Within r2SCAN, Au$_{2}$ZrMg [P4/mmm, no. 123] is found to have a magnetic moment of 0.18 Bohr magnetons per atom.